Computed values

At the hybrid DFT (HSE06) level, Na2ScCrO4 [P2/m] shows a volume per atom of 11.0 Å3/atom. According to DFT (LDA), In7NP6 [I-4m2] has a calculated smallest direct gap of 0.148 eV. At the rVV10 level, Ge2H12B2N2 [P2_1/c] shows a volume per atom of 9.6 Å3/atom. At the DFT (PBEsol) level, WSi2 [Pnma] shows a ΔE_f of -0.42 eV atom⁻¹. Measurements on WSi2 (tetragonal, I4/mmm) find a formation enthalpy of -22.4 kcal/mol. At the r²SCAN+rVV10 level, SnSbAs2 [R3m] (remark: without LO-TO splitting) shows a highest Γ-point phonon frequency of 207 cm^-1. At the hybrid DFT (HSE06) level, RuF2I2 [Cmmm] shows a magnetic moment per atom of 0.00 μB per atom. According to HSE06+D3(BJ), C20H12Cl2N4O4 [Cc] has a calculated smallest direct gap of 2.382 eV. At the hybrid DFT (HSE06) level, Sr4MgZnSb4 [Cm] (-0.75% biaxial strain in the (001) plane) shows a calculated bandgap of 1.21 eV.